Simulation summary

Within r²SCAN, the (11-20) surface of Ge3SeTe2 (P3m1) (6.1 Å film) is found to have a mean NN distance of 2.577 Å, a separation of the film's two opposite outermost atomic planes of 4.113 Å and a minimum distance between any two atoms of 2.317 Å. The (010) surface of Ca2NiCuSn4 (Amm2) (10.9 Å film) was studied in r²SCAN, where its mean NN distance equals 2.697 Å, its separation of the film's two opposite outermost atomic planes equals 9.409 Å and its minimum distance between any two atoms equals 2.451 Å. Within PBEsol, AuPdV(110) surface (I4mm, no. 107) (film 9.7 angstroms in thickness) is found to have a mean NN distance of 2.594 Å, a separation of the film's two opposite outermost atomic planes of 7.990 Å and a minimum distance between any two atoms of 2.455 Å. Within r²SCAN, CaSrSb(100) surface (I4/mmm, no. 139) (film 7.2 angstroms in thickness) is found to have a mean NN distance of 3.279 Å, a separation of the film's two opposite outermost atomic planes of 5.929 Å and a minimum distance between any two atoms of 3.144 Å. Al2CuAu4Mg(10-10) surface (R-3m, no. 166) (film 3.9 angstroms in thickness) was studied in r²SCAN, where its mean NN distance equals 2.574 Å, its separation of the film's two opposite outermost atomic planes equals 3.138 Å and its minimum distance between any two atoms equals 2.475 Å. The (110) surface of TiMnRhCo (F-43m) (8.4 Å film) was studied in PBEsol, where its mean NN distance equals 2.488 Å, its separation of the film's two opposite outermost atomic planes equals 6.543 Å and its minimum distance between any two atoms equals 2.389 Å. The (11-20) surface of In5N3As2 (R-3m) (3.5 Å film) was studied in r²SCAN, where its mean NN distance equals 2.341 Å, its separation of the film's two opposite outermost atomic planes equals 3.219 Å and its minimum distance between any two atoms equals 2.191 Å. ordered Hf0.5Zr0.5Ag(110) surface (P4mm, no. 99) (film 9.7 angstroms in thickness) was studied in r²SCAN, where its mean NN distance equals 2.841 Å, its separation of the film's two opposite outermost atomic planes equals 7.475 Å and its minimum distance between any two atoms equals 2.777 Å. InYSe3(100) surface (P2_1/m, no. 11) (film 13.9 angstroms in thickness) was studied in r²SCAN, where its mean NN distance equals 2.641 Å, its separation of the film's two opposite outermost atomic planes equals 12.03 Å and its minimum distance between any two atoms equals 2.518 Å. The (101) surface of Ti4PtZn (P4/mmm) (8.9 Å film) was studied in r²SCAN, where its mean NN distance equals 2.673 Å, its separation of the film's two opposite outermost atomic planes equals 7.613 Å and its minimum distance between any two atoms equals 2.571 Å. Within r²SCAN, the (10-10) surface of CaPtSn (P-62m) (6.4 Å film) is found to have a mean NN distance of 2.786 Å, a separation of the film's two opposite outermost atomic planes of 4.967 Å and a minimum distance between any two atoms of 2.670 Å. Within r²SCAN, ordered PbS0.75Se0.25(100) surface (Pmmn, no. 59) (film 6.3 angstroms in thickness) is found to have a mean NN distance of 2.882 Å, a separation of the film's two opposite outermost atomic planes of 4.225 Å and a minimum distance between any two atoms of 2.816 Å. Within r²SCAN, SrBa2Sb2(10-11) surface (P-3m1, no. 164) (film 12.3 angstroms in thickness) is found to have a mean NN distance of 3.461 Å, a separation of the film's two opposite outermost atomic planes of 11.15 Å and a minimum distance between any two atoms of 3.415 Å. Within r²SCAN, Al2Ga2Co3(0001) surface (R-3m, no. 166) (film 19.2 angstroms in thickness) is found to have a mean NN distance of 2.415 Å, a separation of the film's two opposite outermost atomic planes of 17.66 Å and a minimum distance between any two atoms of 2.394 Å. Nb3Si2(101) surface (P4/mbm, no. 127) (film 7.7 angstroms in thickness) was studied in r²SCAN, where its mean NN distance equals 2.518 Å, its separation of the film's two opposite outermost atomic planes equals 7.054 Å and its minimum distance between any two atoms equals 2.359 Å. The (100) face of Ag3AsS4 (silver thioarsenate) (Pmn2_1, no. 31) (film 3.9 angstroms in thickness) was studied in HSE06, where its mean NN distance equals 2.248 Å, its separation of the film's two opposite outermost atomic planes equals 3.691 Å and its minimum distance between any two atoms equals 2.125 Å.